BEEF-vdW run on Gd2Ir2O7 (space group Fd-3m) finished: density of states within about 0.4 eV of the Fermi energy = 0.416 states/eV per atom, spin polarisation in the vicinity of the Fermi level = -4.82 %, maximum atom-resolved spin moment = 6.753 μB
HSE06 run on TeZn (space group P6₄22), C atom occupying a Zn lattice site, 1 out of 12 finished: computed largest spacing between adjacent energy levels near the Fermi level = 1.088 eV, computed energy of the lowest unoccupied state relative to the highest occupied state = 1.088 eV [lab value: undoped TeZn (F-43m): band gap 2.26 eV (298 K)]
PET-OMat-S (machine-learned potential) run on Au₄Co₃CuIn₄ (space group P2/m) finished: B0 = 92 GPa
HSE06 run on Fe3PtNi4 (space group R-3m), neutral Ni vacancy (next to 6 Fe and 6 Ni), 32-atom cell finished: density of states within about 0.4 eV of the Fermi energy = 0.323 states/eV per atom, spin polarisation in the vicinity of the Fermi level = -42.24 %, maximum atom-resolved spin moment = 3.339 μB
vdW-DF-cx run on (001)-oriented Ni₈P₂Sc surface (space group C2/m), d_slab = 6.7 Å (remark: doubtful: it includes the strain energy of another functional's geometry) finished: surface energy σ = 2.47 J/m^2
r²SCAN run on Mo₅N₈V₃ (space group P-3m1), O atom occupying a N lattice site (next to 3 Mo and 3 V), 1 out of 16 finished: substitution energy E_sub = -1.69 eV
HSE06+D3(BJ) run on orthorhombic As₂Si, Al atom occupying a Si lattice site (site 1 of 2), 1 out of 16 finished: computed largest spacing between adjacent energy levels near the Fermi level = 0.862 eV, computed energy of the lowest unoccupied state relative to the highest occupied state = 0.000 eV
r²SCAN run on HP2-S₂Si, Ir atom occupying a Si lattice site (site 1 of 3), 1 out of 12 finished: M_tot per cell = 1 μB, maximum atom-resolved spin moment = 0.408 μB